First-principles data

* NdGa<sub>2</sub>(10-12) (P6/mmm)/barium hydride chloride (001) (P4/nmm) interface: r2SCAN+rVV10 with HSE06 band edges (remark: this method failed a lab check: a barrier's change between two metals on one substrate; 4f levels left out) barrier height Φ<sub>Bn</sub> 1.25 eV, barrier height Φ<sub>Bp</sub> 3.18 eV
* MoNb on amorphous HfO2: DFT-r2SCAN (remark: a learned potential made the glass; this method failed a lab check: effective work function on HfO₂) effective workfunction Φ<sub>eff</sub> 3.809 eV
* a-HfO<sub>2</sub> with a CrCu overlayer: DFT-r2SCAN (remark: a learned potential made the glass) work function of the separated electrode 4.116 eV, unrelaxed W<sub>sep</sub> 1.663 J m⁻²
* PtTe(0001) (R-3m)/zirconium silicate (100) (I4<sub>1</sub>/amd): r2SCAN+rVV10 shortest film–substrate distance 3.15 Å, dipole-induced potential shift at the interface -0.11 eV
* film of Ba<sub>2</sub>ZnN<sub>2</sub>(001) (I4/mmm) on lithium fluoride (100) (Fm-3m): r2SCAN+rVV10 with HSE06 band edges valence band offset of Ba<sub>2</sub>ZnN<sub>2</sub> with respect to LiF 6.55 eV, conduction band offset of Ba<sub>2</sub>ZnN<sub>2</sub> with respect to LiF -4.11 eV
* film of calcium fluoride (111) (Fm-3m) on tin monosulfide (100) (Pnma): r2SCAN+rVV10 with HSE06 band edges valence band offset of CaF<sub>2</sub> with respect to SnS -4.95 eV, conduction band offset of CaF<sub>2</sub> with respect to SnS 3.31 eV
* copper zinc germanium selenide (001) (I-42m)/InGa<sub>3</sub>N<sub>4</sub>(010) (Cm) [wurtzite (11-20)]: r2SCAN+rVV10 interfacial work of separation 1.12 J m⁻², shortest film–substrate distance 1.94 Å, dipole-induced potential shift at the interface -0.46 eV
* GaAs/Al0.8125Ga0.1875As0.5P0.5 on GaAs(001): HSE06 + spin-orbit coupling conduction band offset of Al<sub>0.8125</sub>Ga<sub>0.1875</sub>As<sub>0.5</sub>P<sub>0.5</sub> with respect to GaAs -0.037 eV, valence band offset of GaAs with respect to Al<sub>0.8125</sub>Ga<sub>0.1875</sub>As<sub>0.5</sub>P<sub>0.5</sub> 0.640 eV, calculated bandgap of GaAs 1.304 eV, calculated bandgap of Al<sub>0.8125</sub>Ga<sub>0.1875</sub>As<sub>0.5</sub>P<sub>0.5</sub> 1.907 eV
* film of germanium dioxide (110) (P4<sub>2</sub>/mnm) on silver aluminate (10-10) (P6<sub>3</sub>/mmc): r2SCAN+rVV10 with HSE06 band edges valence band offset of GeO<sub>2</sub> with respect to AgAlO<sub>2</sub> -2.87 eV, conduction band offset of GeO<sub>2</sub> with respect to AgAlO<sub>2</sub> -2.00 eV
* junction between In<sub>x</sub>Ga<sub>1−x</sub>Sb (x = 0.375) and In<sub>x</sub>Ga<sub>1−x</sub>Sb (x = 0.125) grown on GaSb(001): HSE06 + spin-orbit coupling conduction band offset of In<sub>0.125</sub>Ga<sub>0.875</sub>Sb with respect to In<sub>0.375</sub>Ga<sub>0.625</sub>Sb 0.042 eV, valence band offset of In<sub>0.375</sub>Ga<sub>0.625</sub>Sb with respect to In<sub>0.125</sub>Ga<sub>0.875</sub>Sb 0.082 eV, calculated bandgap of In<sub>0.375</sub>Ga<sub>0.625</sub>Sb 0.329 eV, calculated bandgap of In<sub>0.125</sub>Ga<sub>0.875</sub>Sb 0.453 eV
* cobalt(0001)–Zr-ended strontium zirconate (010) interface: r2SCAN+rVV10 interfacial separation 1.58 Å
* S substituting for Ge or Si at the interface of Ge grown on Si<sub>0.25</sub>Ge<sub>0.75</sub>(001), 1.59×10¹⁴ per cm²: DFT-HSE06 (remark: the alloy is an ordered stand-in) bulk-to-interface segregation energy ΔE<sub>seg</sub> (Si<sub>0.25</sub>Ge<sub>0.75</sub> bulk reference) -0.02 eV, interface segregation energy E<sub>seg</sub> with respect to bulk Ge -0.17 eV, partition energy ΔE (in Ge − in Si<sub>0.25</sub>Ge<sub>0.75</sub>) 0.16 eV
* ZrPt<sub>3</sub> on SiGe(100): r2SCAN with HSE06 band edges (remark: this method failed its lab check) barrier height Φ<sub>Bn</sub> 0.68 eV, barrier height Φ<sub>Bp</sub> 0.35 eV
* barium titanate (100) (Amm2)/mercuric iodide (001) (P4<sub>2</sub>/nmc): r2SCAN+rVV10 shortest film–substrate distance 3.14 Å
* Bi<sub>2</sub>Al<sub>4</sub>O<sub>9</sub>(001) (Pbam)/Bi<sub>2</sub>Se<sub>3</sub>O<sub>10</sub>(100) (C2/c): r2SCAN+rVV10 interfacial work of separation 0.59 J m⁻², shortest film–substrate distance 1.83 Å, dipole-induced potential shift at the interface -2.45 eV
* chromium dioxide (100) (P4<sub>2</sub>/mnm)/lead sesquioxide (10-1) (P2<sub>1</sub>/c): r2SCAN+rVV10 (remark: this method failed a lab check: work of separation) interfacial work of separation 1.07 J m⁻²
* Na on AlGaAs2(001): r2SCAN with HSE06 band edges (remark: this method failed a lab check: a barrier's change between two contacts on one III–V crystal; this method failed a lab check: a barrier's change between two nitrides or other such compounds on Si or Ge) barrier height Φ<sub>Bn</sub> 0.97 eV, barrier height Φ<sub>Bp</sub> 0.77 eV
* antimony telluride/WSi<sub>2</sub>N<sub>4</sub> vdW heterojunction: r2SCAN+rVV10 with HSE06 band edges (remark: this method failed a lab check: barrier for holes) valence band offset of WSi<sub>2</sub>N<sub>4</sub> with respect to Sb<sub>2</sub>Te<sub>3</sub> -0.557 eV
* gold(111)–calcium titanate (001) interface: r2SCAN+rVV10 (remark: this method failed a lab check: a work of adhesion's change between two substrates) interfacial work of separation 0.72 J m⁻², work of adhesion (capped at twice the metal surface energy) 0.72 J m⁻², wetting angle 114 deg
* MgAu(100) (Pm-3m)/YAG(100) (Ia-3d): r2SCAN+rVV10 shortest film–substrate distance 1.86 Å, dipole-induced potential shift at the interface 1.07 eV
* P63/mmc BN(0001) on Pnnm RuP2(010): r2SCAN+rVV10 interfacial work of separation 0.34 J m⁻², shortest film–substrate distance 3.28 Å, dipole-induced potential shift at the interface -0.39 eV
* tungsten carbide on aluminum nitride (10-10): r2SCAN with HSE06 band edges (remark: this method failed its lab check) barrier height Φ<sub>Bn</sub> 2.76 eV, barrier height Φ<sub>Bp</sub> 2.84 eV
* a-HfO<sub>2</sub> with a crystalline HfMoC<sub>2</sub> overlayer, with 2 interfacial O atoms per nm²: DFT-r2SCAN (remark: a learned potential made the glass; this method failed its lab check) effective workfunction Φ<sub>eff</sub> 3.776 eV
* lead(111)–tantalum pentoxide (100) interface: r2SCAN+rVV10 with HSE06 band edges barrier height Φ<sub>Bn</sub> 0.44 eV